LDA predicts that Au3In4 (C2/m) has an average DOS within approximately ±0.2 eV of the Fermi level of 0.358 states/eV per atom.

r2SCAN gives Zr$_3$GaN (Cmcm) (-1% [001] uniaxial strain) a cell parameter a of 3.407 Å, a unit-cell edge length b of 11.45 Å, a lattice parameter c of 8.761 Å, a crystal density of 6.948 g/cc, an avg. NN distance r$_{NN}$ of 2.380 Å and a shortest center-to-vertex distance in the Ga coordination polyhedron of 2.803 Å.

rVV10 gives Cu2Te (Cmcm) a V/N of 20 Å3/atom.

PET-OMat-S (machine-learned potential) gives Hf$_2$FeCo$_6$ (C2/m) (under biaxial strain of +3% in the (010) plane) a V/N of 13 Å3/atom.

LDA predicts that Y$_2$Al$_3$Si$_2$ (C2/m) (under biaxial strain of -1.2% in the (100) plane) has an average DOS within approximately ±0.2 eV of the Fermi level of 0.299 states/eV per atom.

PBEsol gives Sr$_2$HfNiO$_6$ (P4/mmm) (under biaxial strain of -2.25% in the (110) plane) a V/N of 12 Å3/atom.

PBEsol gives Cr$_2$Ta$_2$C$_3$ (C2/m) a V/N of 11 Å3/atom.

HLE16 gives PbZrSi$_2$O$_7$ (C2) a calculated minimum direct band gap of 4.292 eV.

PBEsol gives La$_3$ScTi$_5$Ga$_6$ (F222) a ΔE$_f$ of -0.4 eV atom⁻¹.

PBEsol gives Hf$_2$TaCo$_9$ (R$\bar{3}$m) (under biaxial strain of +1.5% in the (0001) plane) an average DOS within approximately ±0.4 eV of the Fermi level of 1.460 states/eV per atom, an energy relative to the unstrained structure of 7.817 meV per atom and a mean biaxial stress (tension positive) of 6.672 GPa.

r2SCAN gives Y$_2$FeC$_2$ (C2/m) (under biaxial strain of +3% in the (001) plane) an average DOS within approximately ±0.2 eV of the Fermi level of 0.506 states/eV per atom, a DOS spin polarization near E$_F$ of 3.28 % and a maximum site-projected spin moment of 1.312 μ_B.

vdW-DF-cx predicts that La2PtNi3 (R-3m) has an average DOS within approximately ±0.2 eV of the Fermi level of 0.580 states/eV per atom.

MACE-MPA-0 (machine-learned potential) gives Cr2Ni2AgAu3 (Fmmm) a ΔE$_f$ of 0.2 eV atom⁻¹.

mBEEF gives RhCo$_3$Ni$_2$Ga$_6$ (I4/mmm) an average DOS within approximately ±0.4 eV of the Fermi level of 0.319 states/eV per atom, a DOS spin polarization near E$_F$ of 13.62 % and a maximum site-projected spin moment of 1.192 μ_B.

PBEsol gives ordered Hg$_{0.5}$Zn$_{0.5}$Se$_{0.125}$S$_{0.125}$Te$_{0.75}$ (P1) (under biaxial strain of +1.2% in the (001) plane) a V/N of 30 Å3/atom.

HISS predicts that C$_2$N$_2$O$_6$S$_2$ (C2/c) (at p = 4.5 GPa) has an electron effective mass m* of 2.78 m_e.

r2SCAN gives Cu2HPS4 (P1) an electron effective mass m* of 0.52 m_e.

HSE06 gives KFeO$_3$ (Pm$\bar{3}$m) (in the KOsO$_3$ lattice) a maximum site-projected spin moment of 3.477 μ_B, a Poisson's ratio (Voigt–Reuss–Hill average) of 0.161, a speed of sound (longitudinal, polycrystalline) of 6.746 km s⁻¹, a v$_t$ (polycrystal) of 4.287 km s⁻¹ and a θ$_D$^el of 620.9 K.

M08-SO gives ordered In$_{0.6}$Al$_{0.4}$Sb (R3m) a calculated minimum direct band gap of 2.064 eV and a median energy of optical excitations of 5.041 eV.

r2SCAN predicts that Ir3CuAl6 (P3m1) has a crystal density of 8.655 g/cc, an avg. NN distance r$_{NN}$ of 2.490 Å, a cell parameter a of 4.164 Å, a lattice parameter c of 10.25 Å and a ⟨d⟩ from the Ir site to its 11 NNs of 2.655 Å.

HSE06+D3 gives CO$_2$ (P4$_2$/mnm) (at p = 1 GPa) a calculated band-gap energy of 8.4 eV.

HSE06 gives ordered Cd$_{0.5}$Hg$_{0.5}$Te$_{0.75}$S$_{0.25}$ (P1) (-2% [001] uniaxial strain) a maximum distance from Te to its first-shell neighbors of 2.850 Å and an avg. transverse strain ε$_T$ of 0.784 %.

SevenNet-l3i5 (machine-learned potential) gives HfTiBr6 (Fm-3m) (remark: not the ground state) a G$_H$ of 17.30 GPa, a VRH Young's modulus of 44.67 GPa, an elastic stiffness c11 of 82.26 GPa, an elastic stiffness c12 of 12.32 GPa, an elastic stiffness c44 of 10.35 GPa and a Poisson's ratio (Voigt–Reuss–Hill average) of 0.291.

HSE06 gives SrCaFeGeO$_6$ (F$\bar{4}$3m) (remark: doubtful: it includes the strain energy of another functional's geometry) a ΔE$_f$ of -2.1 eV atom⁻¹.